We ran BLYP on orthorhombic TaZrC2 (space group Pmmn) and found that its near-Fermi-level density of states (DOS, window half-width ≈ 0.2 eV) is 0.284 states/eV per atom.
When the (10-10) surface of Mg2RhSi (space group P63/mmc) (7.2 Å film) is calculated with PBEsol, the near-Fermi-level density of states (DOS, window half-width ≈ 0.2 eV) is 0.507 states/eV per atom.
When the (100) facet of tetragonal MoZrHf (space group I4mm) (6.7 Å film) is calculated with SG4, the near-Fermi-level density of states (DOS, window half-width ≈ 0.2 eV) is 1.489 states/eV per atom.
We ran r²SCAN on the (110) facet of monoclinic NiHf4Ge4 (space group C2/m) (6.9 Å film) and found that its near-Fermi-level density of states (DOS, window half-width ≈ 0.2 eV) is 0.683 states/eV per atom.
When tetragonal IrNb2Si2 (space group P4/mbm) is calculated with PBEsol, the near-Fermi-level density of states (DOS, window half-width ≈ 0.2 eV) is 0.835 states/eV per atom, the Hill shear modulus is 90.13 GPa, the Hill-averaged Young's modulus is 238.1 GPa, the c11 is 400.6 GPa, the c12 is 149.2 GPa and the c13 is 194.8 GPa.
We ran HSE06 on the (001) facet of monoclinic Ag5Pd2 (space group C2/c) (11.0 Å film) (remark: doubtful) and found that its near-Fermi-level density of states (DOS, window half-width ≈ 0.2 eV) is 0.229 states/eV per atom.
When orthorhombic FeLaSi2 (space group Cmcm) is calculated with PBEsol+SOC, the near-Fermi-level density of states (DOS, window half-width ≈ 0.2 eV) is 0.581 states/eV per atom.
We ran r²SCAN on the (10-10) facet of trigonal Zr3Hf2N4 (space group P-3m1) (8.3 Å film) and found that its near-Fermi-level density of states (DOS, window half-width ≈ 0.2 eV) is 0.517 states/eV per atom.
We ran optB88-vdW on the (110) surface of Pd7Au3 (space group C2/m) (7.6 Å film) and found that its near-Fermi-level density of states (DOS, window half-width ≈ 0.2 eV) is 1.486 states/eV per atom.
We ran v2-sregTM on the (11-20) facet of hexagonal PtCaP (space group P-6m2) (10.0 Å film) (remark: doubtful) and found that its near-Fermi-level density of states (DOS, window half-width ≈ 0.2 eV) is 0.402 states/eV per atom.
When a (100) film of SnInAu2Ba (about 9 Å thick) is calculated with LDA (remark: doubtful), the near-Fermi-level density of states (DOS, window half-width ≈ 0.2 eV) is 0.463 states/eV per atom.
When the (010) facet of orthorhombic Sn2IrEu (space group Cmcm) (5.5 Å film) is calculated with PBEsol (remark: doubtful), the near-Fermi-level density of states (DOS, window half-width ≈ 0.2 eV) is 1.460 states/eV per atom.
When the (001) surface of UB12 (space group Fm-3m) (3.7 Å film) is calculated with HISS, the near-Fermi-level density of states (DOS, window half-width ≈ 0.2 eV) is 0.149 states/eV per atom.
When the (100) facet of tetragonal ZnNiRhHf (space group I-4m2) (10.1 Å film) is calculated with optB86b-vdW, the near-Fermi-level density of states (DOS, window half-width ≈ 0.2 eV) is 0.559 states/eV per atom.
When Mn5Rh (space group P-62m) is calculated with WC, the near-Fermi-level density of states (DOS, window half-width ≈ 0.2 eV) is 1.223 states/eV per atom.
When the (11-20) facet of trigonal Al2Nb3ZrC2 (space group P3m1) (4.7 Å film) is calculated with PBEsol, the near-Fermi-level density of states (DOS, window half-width ≈ 0.2 eV) is 0.714 states/eV per atom.
When the (101) facet of tetragonal Ni4Pt5Fe4 (space group I4/m) (3.4 Å film) is calculated with r²SCAN, the near-Fermi-level density of states (DOS, window half-width ≈ 0.2 eV) is 0.671 states/eV per atom, the spin polarisation in the vicinity of the Fermi level is -51.69 % and the largest atomic spin magnetic moment is 3.441 μB.
We ran PBEsol on the (100) facet of tetragonal AlZnAu2La (space group I-4m2) (4.2 Å film) and found that its near-Fermi-level density of states (DOS, window half-width ≈ 0.2 eV) is 1.184 states/eV per atom.
We ran r²SCAN on the (100) surface of Hf5CN4 (space group C2/m) (9.2 Å film) and found that its near-Fermi-level density of states (DOS, window half-width ≈ 0.2 eV) is 0.254 states/eV per atom.
We ran r2SCAN+SOC on the (10-10) surface of CaY2Cu6 (space group P6/mmm) (12.5 Å film) (remark: doubtful) and found that its near-Fermi-level density of states (DOS, window half-width ≈ 0.2 eV) is 0.592 states/eV per atom.
We ran r²SCAN on the (10-10) facet of trigonal RhGe4 (space group P3121) (8.9 Å film) and found that its near-Fermi-level density of states (DOS, window half-width ≈ 0.2 eV) is 0.300 states/eV per atom.
When a (110) film of TaCuZn2 (about 8 Å thick, with Co for the outermost Cu) is calculated with PBEsol, the near-Fermi-level density of states (DOS, window half-width ≈ 0.2 eV) is 0.757 states/eV per atom, the spin polarisation in the vicinity of the Fermi level is -33.82 % and the largest atomic spin magnetic moment is 1.230 μB.
When a (010) film of Bi7La3 (about 13 Å thick, with Sn for the outermost Bi) is calculated with BEEF-vdW (remark: doubtful), the near-Fermi-level density of states (DOS, window half-width ≈ 0.2 eV) is 0.728 states/eV per atom.
We ran r²SCAN on the (110) surface of Sc4PdGa3 (space group P4/mmm) (11.7 Å film) and found that its near-Fermi-level density of states (DOS, window half-width ≈ 0.2 eV) is 0.623 states/eV per atom.
We ran r²SCAN on the (101) facet of tetragonal ThAsS (space group P4/nmm) (3.6 Å film) and found that its near-Fermi-level density of states (DOS, window half-width ≈ 0.2 eV) is 0.828 states/eV per atom.
We ran r2SCAN+D4 on the (10-10) facet of hexagonal Mg3Ca (space group P63/mmc) (11.7 Å film) (remark: doubtful) and found that its near-Fermi-level density of states (DOS, window half-width ≈ 0.2 eV) is 0.587 states/eV per atom.
When tetragonal AuNi2Hf2 (space group P4/mbm) is calculated with LDA (VWN), the near-Fermi-level density of states (DOS, window half-width ≈ 0.2 eV) is 0.566 states/eV per atom.
When the (100) facet of orthorhombic BiIn2Au2 (space group Cmc21) (8.6 Å film) is calculated with PBEsol+D3(BJ), the near-Fermi-level density of states (DOS, window half-width ≈ 0.2 eV) is 0.407 states/eV per atom.
We ran r²SCAN on the (001) facet of monoclinic Y6Mg2C (space group C2/m) (17.1 Å film) and found that its near-Fermi-level density of states (DOS, window half-width ≈ 0.2 eV) is 1.119 states/eV per atom.
We ran HSE06 on the (110) facet of cubic AlZnRhIr (space group F-43m) (10.5 Å film) and found that its near-Fermi-level density of states (DOS, window half-width ≈ 0.2 eV) is 0.235 states/eV per atom.
When the (11-20) facet of rhombohedral BiSc2S (space group R-3m) (7.6 Å film) is calculated with HLE17, the near-Fermi-level density of states (DOS, window half-width ≈ 0.2 eV) is 0.642 states/eV per atom.
We ran r²SCAN on the (001) facet of monoclinic Pd2Co (space group C2/m) (17.8 Å film) and found that its near-Fermi-level density of states (DOS, window half-width ≈ 0.2 eV) is 0.754 states/eV per atom, its spin polarisation in the vicinity of the Fermi level is -67.14 % and its largest atomic spin magnetic moment is 2.273 μB.